Calculated properties

According to r2SCAN, CaCuTe2 [P4/mmm] has a volume of 27.4 Å³/atom.